At the CCSD(T)//ωB97X-D3(BJ) level, gaseous POBr2 (name: dibromooxophosphorus) (remark: not checked against measurements) shows a vertical IP of 9.55 eV, an adiabatic IP of 8.59 eV, a VEA of 2.87 eV, an adiabatic electron affinity (AEA) of 3.80 eV and a vertical detachment energy of the anion of 4.34 eV.
According to optB88-vdW//r2SCAN+rVV10, Mo(CO)6 adsorbed on a full inhibitor layer of bis(dimethylamino)dimethylsilane (bound by SiMe2(NMe2)2 → SiC6H17N2* + ½ H2; 2.0 per nm²) on bare Mo(110) (1.54 nm² cell) (remark: not checked against measurements) has a molecular E_ads, negative for exothermic adsorption of -0.66 eV.
At the LAK level, H substituting for O in a TiN(111)/monoclinic HfO2(001)/TiN(111) stack (2.0 Å from the electrode's outer plane at interface 1, at a site bonded to 2 Hf + 1 Ti, 6.3×10¹³ per cm²) (remark: one site in one model; only its sign was checked against measurements) shows an electron barrier shift (positive for an increase in effective work function) of -0.06 eV.
According to DFT (r2SCAN), Ga incorporated on the Al sublattice in alpha-aluminum oxide (net spin 1 μB at charge -1 and 0 μB at charge -2) (remark: one charge is never the lowest (negative U)) has a mass-weighted atomic displacement between the relaxed -1 and -2 charge states of 2.72 amu^½ Å and a largest single-atom relaxation between charge states -1 and -2 of 0.26 Å.
According to HISS, a Si dangling bond (backed by three Si) near the interface of Al2O3 on Si(001) (0.5 Å into the Si from interface 2, the lower (001) face of Si against Al2O3, total charge 0, reaction: Si• + HF → Si-F + H) (remark: one path at one site in one model; the released atom ends up bonded, not free; an end point may not be fully relaxed; the path dips below its end; the products have a lower arrangement; not checked against measurements) has an EFS − E(DB⁰) − E(HF, gas) of -0.38 eV.
At the CCSD(T)//PBE0-D3(BJ) level, the gas-phase reaction BiCl3 + NH3 → BiCl2(NH2) + HCl (remark: not checked against measurements) shows a ΔH(298 K) of reaction of 75.8 kJ/mol.
According to DFT (r2SCAN), wurtzite ZnO co-doped with Na (8.33% of cation sites) and Al (8.33% of cation sites) (stress-free, one quasi-random Zn40Na4Al4O48 cell) (remark: the same calculation in r2SCAN+rVV10 missed its lab check) has an in-plane optical dielectric constant (perpendicular to c) of 4.00 and an optical dielectric constant along the c-axis of 4.05.
According to rev-vdW-DF2, the reaction AlClI3(a) → AlClI2(a) + I(a) on Al-terminated γ-TiAl(110) (remark: this method missed its lab check; a bond is so stretched that an adsorbate may be little more than its pieces; only an estimate, as no saddle converged) has an activation energy from the adsorbed reactant of 0.02 eV.
At the DFT (r2SCAN) level, a (001) slab of hafnia [P21/c] (baddeleyite structure, axes a < b < c, β = 100°, 15.6 Å slab, cut between atomic planes 0.21 Å apart, with O outermost on both sides, reconstructed in a cell of 5.11 × 10.36 Å, on one of the slab's two faces, for the outermost O atom) shows a Bader charge of -1.21 e and a minimum O-Hf distance of 1.93 Å.
According to DFT (r2SCAN), one impact of a neutral 25 eV Ar atom on F/Si(100) at a coverage of 13.5 atoms/nm² (starting from the clean p(2×2) buckled-dimer surface) (incident along the normal, on a line that passes 1.99 Å from F 0.9 Å above the top and 1.23 Å from F 0.2 Å below the top, slab at 0 K) (remark: not checked against measurements; one trajectory, not a mean) has a residual energy change ΔE (relaxed slab and departed species at rest minus unperturbed slab and free projectile) of 4.21 eV.
According to RPBE//r2SCAN+rVV10, the reaction MoOCl4 → MoOCl3* + Cl* on clean (0001) facet of Co (0.84 nm² cell) (remark: not checked against measurements) has a ΔE_rxn (separated reactants → adsorbed products, surface annealed) of -1.71 eV.
According to B2GP-PLYP-D3(BJ)//ωB97X-D3(BJ), the gas-phase dissociative ionization e⁻ + WCp(CO)(NO) → WCp(NO)⁺ + CO + 2 e⁻ (remark: not checked against measurements; the double hybrid and the other functionals disagree; a ground state's spin is unsure) has a thermodynamic threshold energy at 0 K of 9.89 eV.
At the r2SCAN+rVV10 level, monoclinic ZrO2, space group P21/c, doped with aluminum (18.8% of cation sites) and containing 4.69% compensating oxygen vacancies (stress-free, one quasi-random Zr26Al6O61 cell) (remark: not checked against measurements) shows a Hill-averaged bulk modulus of 180 GPa and an arithmetic mean of the Voigt and Reuss shear moduli of 79 GPa.
According to r2SCAN-D4//ωB97X-D3(BJ), Cl⁻ formation from gas-phase LaCl by electron attachment with loss of atomic La (remark: not checked against measurements; includes a large, rough spin-orbit shift; a ground state's spin is unsure; an atom's spin-orbit lowering may be too small) has a thermodynamic threshold energy at 0 K of 1.54 eV.
At the r2SCAN + harmonic transition-state theory level, H_i diffusion in copper dialuminide [I4/mcm] (no tunneling, in the slowest direction, within the (001) plane) (remark: not checked against measurements; in at least one functional the barrier is too small to resolve; rough, as the barrier is comparable to kT) shows a log₁₀ D (D in m²/s) at 100 °C of -13.2, a log₁₀ D (D in m²/s) at 400 °C of -10.2, a log₁₀ D (D in m²/s) at 800 °C of -8.8, an Arrhenius activation energy Ea of diffusion at 400 °C of 0.50 eV and a base-10 logarithm of the Arrhenius prefactor for diffusion in m²/s at 400 °C of -6.5.
At the DFT (PBEsol) level, O-deficient orthorhombic Pca2_1 ZrO2 with uncompensated vacancies on 6.25% of the O sites (stress-free, Zr32O60 cell, single domain, axis 1 the long one and 3 along the polarization as counted from fluorite) (remark: not checked against measurements) shows a piezoelectric strain constant d33 of -7.4 pm/V, a piezoelectric strain constant d31 of -0.1 pm/V, a piezoelectric strain constant d32 of -2.4 pm/V, a piezoelectric strain constant d15 of -2.3 pm/V, a piezoelectric strain constant d24 of 9.0 pm/V and a thin-film piezoelectric coefficient d33,f along c, substrate-clamped of -8.41 pm/V.
At the PBEsol + defect scattering theory level, off-center F on the Ni site in dinickel silicide [Pnma] (the 4c Ni site whose nearest neighbor is Si at 2.29 Å) (remark: not checked against measurements) shows an orientationally averaged specific residual resistivity (dilute limit) of 24.3 μΩ cm per at.%.
At the r2SCAN+rVV10 level, MoO2Cl2 adsorbed on a full inhibitor layer of hexamethyldisilazane (bound by SiMe3(NHSiMe3) → Si2C6H18N* + ½ H2; 1.7 per nm²), less one molecule per cell, on bare TiN(100) (1.78 nm² cell) (remark: not checked against measurements; its electronic state is in doubt) shows a molecular E_ads, negative for exothermic adsorption of -5.02 eV.
According to PBE0-D3(BJ)//ωB97X-D3(BJ), gaseous PdCpF (name: (cyclopentadienyl)fluoropalladium) (remark: not checked against measurements; a ground state's spin is unsure) has a vertical IP of 8.19 eV, an adiabatic IP of 7.83 eV, a VEA of 1.56 eV and an adiabatic electron affinity (AEA) of 2.02 eV.
At the PBEsol ΔSCF on r2SCAN+rVV10 geometries level, a surface Cu atom (bonded to 9 Cu, and to Ga of the adsorbate; level with the adsorbate-free surface's top heavy atom; one of 3 alike) beside intact adsorbed GaEt3 on bare Cu(111) (coverage 1.14 per nm²) (remark: its lab check passed, but had no case like this) shows a Cu 2p3/2 core-level binding energy (CLBE, Fermi-level reference, aligned to one measured peak) of 932.63 eV and a Cu 2p3/2 chemical shift referenced to the substrate's own Cu 2p3/2 line of -0.18 eV.
At the DFT-LDA level, the polar Pca2₁ phase of HfO2 with 12.5 cat.% Sc and 12.5 cat.% Nb (stress-free, one quasi-random Hf24Sc4Nb4O64 cell, lowest unconstrained path found for polarization reversal in 32 formula units) (remark: not checked against measurements) shows a ferroelectric switching barrier of 51.4 meV per formula unit.
At the DFT-LDA level, the nonpolar orthorhombic Pbcn polymorph of HfO2 at cation fractions of 12.5% Ga and 12.5% Nb (stress-free, one quasi-random Hf24Ga4Nb4O64 cell) (remark: not checked against measurements) shows a minimum pseudocubic lattice parameter of 4.834 Å, an intermediate-length cell edge in the pseudocubic setting of 5.075 Å and a longest edge of the pseudocubic cell of 5.593 Å.
At the rev-vdW-DF2 level, CoCl adsorbed on Co/Si-terminated CoSi(100) precovered with 15.4 Si per nm² (1.17 nm² cell) shows an adsorbate net charge from Bader charge analysis of -1.05 e, a Δφ on adsorption of 0.30 eV and a wavenumber of the stiffest harmonic adsorbate mode of 305 cm-1.
According to r2SCAN+rVV10, Pt on Rh(100) in pseudomorphic registry (2 monolayers) has a workfunction of 5.83 eV, a d_min(first layer–Rh_sub) of 2.73 Å, a q_Bader per atom (first layer) of -0.06 e, a magnitude of the Hirshfeld spin moment per top-layer atom of 0.00 Bohr magnetons and an εd − EF (top layer) of -2.35 eV.